compound  system  method  remark  log10 of the rate of crossing the barrier in s⁻¹ (from the gas at 1 Torr, per free site, 100 °C)  log10 of the rate of crossing the barrier in s⁻¹ (from the gas at 1 Torr, per free site, 200 °C)  log10 of the rate of crossing the barrier in s⁻¹ (from the gas at 1 Torr, per free site, 300 °C)  log10 of the rate of crossing the barrier in s⁻¹ (from the gas at 1 Torr, per free site, 400 °C)  log10 of the rate constant of crossing the barrier in s⁻¹ (from the adsorbed state, 100 °C)  log10 of the rate constant of crossing the barrier in s⁻¹ (from the adsorbed state, 200 °C)
α-cristobalite SiO2(101) surface with 4.9 single silanol groups/nm²  reaction B-O-H* + ZnEt2 → B-O-ZnEt* + C2H6 (next cycle's ligand exchange; following O-H* + BCl3 → O-BCl2* + HCl and then O-BCl2* + H2O → O-BCl(OH)* + HCl and then O-BCl(OH)* + H2O → O-B(OH)2* + HCl; the grafted B is bonded to one O of the surface), A_cell = 1.63 nm²  transition-state theory on rev-vdW-DF2//r²SCAN+rVV10  r2SCAN+rVV10 missed its lab check on barriers  0.4  0.3  0.3  0.3  5.8  7.1